Q: What does HSE06 on r2SCAN+rVV10 geometries give for AlN:Be (layered hexagonal, planarity enforced, Be = 18.8% of cations, compensating V_N = 6.25% of N sites) (σ = 0, single SQS configuration, Al39Be9N45) (remark: not checked against measurements)?
A: The valence band top measured from that of the wurtzite phase, using anion alignment is 0.82 eV and the shift of the conduction band minimum from its wurtzite-phase value, referenced to the anions is 0.10 eV.